r2SCAN+rVV10 run on a 3-atom In cluster on bare Ge(100), with buckled dimers (p(2×2)), lowest flat-lying form (remark: may include a change of the surface itself) finished: shortest In-In distance within the cluster = 2.93 Å, shortest distance to a surface Ge atom = 2.71 Å, net Bader charge on the cluster = 1.00 e, net Hirshfeld spin moment on the cluster = 0.0 μB, adhesion energy against the free cluster frozen in this shape (positive if bound) = 5.90 eV
r2SCAN run on a-InGaO (In:Ga = 2:1), O atom (bonded to 1 In and 2 Ga; 3.23 Å from the defect) at interstitial H (charge +1; as a hydroxyl; nearest metals Ga at 2.5 Å, In at 2.7 Å, In at 2.8 Å, Ga at 3.1 Å and In at 3.1 Å) (remark: not checked against measurements; a learned potential made the glass; includes a lasting rearrangement of the glass; without the cell's charged background, about 0.2 eV higher per unit of positive charge; with the core hole its sign may differ) finished: initial-state O 1s binding-energy shift (relative to its element's mean in the defect-free film) = 0.02 eV, initial-state O 1s binding-energy shift (relative to the same atom without the defect) = -0.24 eV
r2SCAN run on interstitial N₂ in amorphous InGaZnO_x (In:Ga:Zn = 1:3:2) (remark: a learned potential made the glass; not checked against measurements; a lower hop is often missed; one hop doesn't show how mobile it is) finished: standard deviation over sites beside voids of the lowest single-hop barrier (charge 0, N2 moves to another place) = 0.90 eV
scalar-relativistic r2SCAN run on an isolated pair of neutral Lu and Pb atoms, lowest electronic state found finished: energy of the next electron configuration found above the lowest (1.8 Å apart) = 0.39 eV, energy of the next electron configuration found above the lowest (2 Å apart) = 0.01 eV, energy of the next electron configuration found above the lowest (2.2 Å apart) = 0.47 eV, energy of the next electron configuration found above the lowest (2.4 Å apart) = 0.28 eV, energy of the next electron configuration found above the lowest (2.6 Å apart) = 0.05 eV
RPBE on r2SCAN geometries run on Na on Ru's site in amorphous Ru50Ti50, mean over sites (remark: the same calculation in r2SCAN missed its lab check; a learned potential made the glass; some hops end in hardly any well; only 1 site gave a value; sites were chosen for an easy hop of the host's atom) finished: activation energy of the vacancy hop relative to Ru's own (barrier difference less binding) = -0.73 eV
r2SCAN+rVV10 run on pair of oxygen atoms replacing neighboring selenium atoms on opposite faces of a free-standing 2H-phase MoSe₂ monolayer (remark: not checked against measurements) finished: binding energy (positive if they attract) (between neutral defects) = 0.20 eV
G0W0@ωB97X-D3(BJ)//ωB97X-D3(BJ) run on gaseous MoF4, name: molybdenum tetrafluoride (remark: not checked against measurements) finished: binding energy of occupied level 7 (counted from the highest, with levels of like energy grouped) = 17.2 eV, binding energy of occupied level 8 (counted from the highest, with levels of like energy grouped) = 17.2 eV, binding energy of occupied level 9 (counted from the highest, with levels of like energy grouped) = 36.5 eV, binding energy of occupied level 10 (counted from the highest, with levels of like energy grouped) = 37.6 eV
ωB97M-V//r2SCAN+rVV10 run on fluorinated monoclinic HfO₂(1̄11) surface at a F coverage of 18.3 nm⁻², reaction Hf(hfac)3* + F* → Hf vacancy + HfF(hfac)3(g) at a top Hf atom (originally bonded to 6 F; already out on the surface, 6.3 Å from its lattice site), in a rebuilt form of the surface, 1.31 nm² cell (remark: not checked against measurements; crowded by its periodic images; the surface has many rebuilt forms, and lower ones may exist; the surface is metastable, as it has a lower form) finished: desorption energy of the etch product = 3.16 eV
B3LYP-D4/C-PCM run on the second transition state in the aqueous cleavage of the Si-Ge bond of SiH2(OH)-GeH3 (a cluster model of SiGe) by F⁻ with NH4⁺, 3 further explicit waters, etchant at 1 mol/L, its parts already together, associative path; at this point: Si-Ge breaks finished: Si-Ge distance (bond to the leaving group) = 3.290 Å, magnitude of the imaginary frequency = 37 cm-1
r2SCAN with HSE06 band edges run on rhombohedral BaTiO3 [R3m], Mo on Ba's site, with the pure elements as reservoirs (remark: not checked against measurements) finished: formation energy with Fermi level in mid gap = 4.14 eV, most stable charge with Fermi level in mid gap = 4 e
r2SCAN run on 3C polytype of SiC (F-43m) in which zinc substitutes for 1.56% of the silicon atoms (7.6×10²⁰ dopants per cm³), periodic array of neutral dopants, at the undoped r2SCAN lattice, no spin-orbit coupling (remark: not checked against measurements; the valence band edge is ill-defined) finished: shift on doping of the lowest level into which the valence band edge splits (majority spin) = -0.221 eV, spectral weight of the lowest level into which the valence band edge splits (majority spin) = 34 %, shift on doping of the second-lowest level into which the valence band edge splits (majority spin) = 0.137 eV, spectral weight of the second-lowest level into which the valence band edge splits (majority spin) = 64 %
ωB97M-V//ωB97X-D3(BJ) run on exit-channel complex of the protolysis TiH₂Br₂(g) + H₂(g) → TiH₃Br(g) + HBr(g), singlet (remark: not checked against measurements) finished: enthalpy at 298 K relative to the separated reactants = 161.9 kJ/mol
LAK on r2SCAN geometries run on In-Ga-Zn oxide (amorphous, 2:1:3 metal atomic ratio), Ga atom (bonded to 4 O; 2.97 Å from the defect) at an O vacancy (charge +2; the missing O was bonded to 1 Ga and 3 Zn; nearest metals Zn at 2.3 Å, Zn at 2.4 Å, Zn at 2.6 Å, Ga at 3.0 Å and Zn at 3.4 Å) (remark: such values missed their lab check; a learned potential made the glass) finished: quadrupole coupling C_Q of ⁷¹Ga = 15.1 MHz
rev-vdW-DF2 run on atomic N on the Si/Ti-terminated C54-TiSi2(131) surface, axes a < b < c, 1.4 N atoms/nm², most stable site (remark: this method missed its lab check on pure metals) finished: adsorption energy (N taken from gaseous NH3 minus 3/2 H2, negative if exothermic) = -0.78 eV
CCSD(T)//ωB97X-D3(BJ) run on gas-phase proton-transfer reaction Nb(CH₃)₃Cl₂ + N₂H₄ → Nb(NH₂NH)(CH₃)₃Cl + HCl (remark: the same calculation in ωB97M-V missed its lab check on transition metals' reaction enthalpies) finished: reaction enthalpy at 298 K = -1.4 kJ/mol
LAK with a full core hole on r2SCAN geometries run on amorphous In-Ga oxide (In:Ga = 1:1), O atom (neighbours In at 2.08 Å (which has 5 O), In at 2.10 Å (6 O), In at 2.13 Å (5 O); 2.38 Å from the defect) at an O vacancy (charge +2; the missing O was bonded to 3 In and 1 Ga; nearest metals In at 2.1 Å, Ga at 2.2 Å, In at 2.3 Å, In at 2.6 Å and Ga at 3.4 Å), 1 eV broadening, energy scale calibrated to ZnO's measured peak (remark: such values missed their lab check; a learned potential made the glass) finished: onset of the O K-edge absorption (where the cross-section reaches 0.25 Mb) = 531.12 eV, centroid of the O K-edge absorption (over 528 to 548 eV) = 538.79 eV, peak energy of the O K-edge absorption (1st of 3 peaks) = 532.6 eV, peak energy of the O K-edge absorption (2nd of 3 peaks) = 539.7 eV, peak energy of the O K-edge absorption (3rd of 3 peaks) = 546.1 eV